Calculated properties

Q: What does DFT (r2SCAN) give for ZnRh₃B (P6₃/mmc, No. 194)?
A: The energy of formation is -0.27 eV per atom.

Task: estimate the r2SCAN+U+rVV10 result for Mn₂CdTl₃Cl₉ (P3̄m1, No. 164).
Answer: energy of formation -1.40 eV per atom

Q: What does DFT (r2SCAN) give for SnRuMg (Fdd2, No. 43)?
A: The energy of formation is -0.17 eV per atom.

Q: What does DFT (r2SCAN) give for Ga₄Au₅Cu (C2/m, No. 12)?
A: The energy of formation is -0.14 eV per atom.

Task: estimate the r2SCAN+U+rVV10 result for Tl2MnPuCl8 (P2/m).
Answer: energy of formation -1.60 eV per atom

Q: What does r2SCAN+U give for MnPtCr2O8 (Cmmm)?
A: The energy of formation is -1.67 eV per atom.

Task: estimate the r2SCAN+U result for PuLi₂Cs₃Br₉ (P3̄m1, No. 164).
Answer: energy of formation -1.86 eV per atom

Q: What does r2SCAN+rVV10 give for UTl₂SbTe₄ (P2/m, No. 10)?
A: The energy of formation is -0.53 eV per atom.